| Compound | Space group | Method | Result |
|---|---|---|---|
| V6MnSi | Pm-3, No. 200 | r²SCAN | shortest V–V bond length 2.31 Å; dNN(V–Mn) 2.61 Å; dNN(V–Si) 2.62 Å |
| La2CoSi | Amm2, No. 38 | r²SCAN | calculated electronic band gap 0.0 eV |